DFT results

1. interstitial H near the interface of pseudomorphic Si$_{0.5}$Ge$_{0.5}$ on Si(001), 8.1 Å into the Si0.5Ge0.5 from interface 1, bonded to 1 Ge + 1 Si at charge +1, bonded to 1 Si at charge -1: HSE06 hybrid DFT (remark: one site in one model) total spin magnetization in charge state -1 0.00 μ_B, H–Si bond length, the shortest bond of the H atom, in charge state -1 1.613 Å, q$_{IAO}$(H), charge state -1 -0.21 e
2. HfO$_2$/Si(001) interface with a nearby oxygen vacancy, 6.5 Å into the amorphous HfO2 from interface 1, the upper (001) face of Si against HfO2, at a site bonded to 3 Hf: HSE06 hybrid DFT (remark: one site in one model) total spin magnetization in charge state +1 1 μ_B, minimum Hf–Hf distance across the vacancy (q = +1) 3.36 Å, highest Hirshfeld atomic spin density, on Hf, q = +1 0.27 μ_B